Compound & Symmetry & Case & Functional & Remark & Result \\
\hline
tetragonal yttrium indium nitride (YInN2) & P4/nmm, No. 129 & (100) facet, film 3.4 angstroms in thickness & DFT-PBE & - & specific surface energy 1.29 J/m2 \\
monoclinic hafnium tin oxide (HfSnO4) & P2_1/m, No. 11 & (010) facet, film 6.9 angstroms in thickness & HSE06@PBE & - & CBM depth below vacuum 3.63 eV \\
(11-20) rhombohedral ordered Cd0.2Zn0.8Se surface & R3m, No. 160 & film 4.0 angstroms in thickness & PET-OMat-S (machine-learned potential) & - & specific surface energy 0.21 J/m2 \\
monoclinic ordered Mg0.6Zn0.4O & C2/m, No. 12 & - & DFT-PBEsol & - & Debye temperature ΘD from the average sound velocity 694.4 K \\
HgZn3S4 & P-4m2 & Sb substituting for Hg, under +1.2% of biaxial strain in the (001) plane (on the ordered crystal's own axes), 1 in 4 & DFT-PBE & doubtful: the moment doesn't fit the electron count, so bands are partly filled on this k-mesh & net spin magnetization integrated over the cell 0.761 μB; highest spin moment of any atom 0.162 μB \\
cubic ordered Ta0.25Nb0.75C & Pm-3m, No. 221 & neutral Nb vacancy (VNb), periodic cell with 32 atoms & DFT-r2SCAN & - & average DOS within approximately ±0.4 eV of the Fermi level 0.326 states/eV per atom \\
(010) monoclinic ordered LiGa0.5Al0.5O2 surface & C2/m, No. 12 & film 4.3 angstroms in thickness & PBE+D3(BJ) & - & CBM depth below vacuum 3.27 eV \\
monoclinic Pt1 S2 Se2 Sn1 & Pm, No. 6 & 2D sheet, 3L & DFT (LDA) & doubtful & CBM depth below vacuum 5.63 eV \\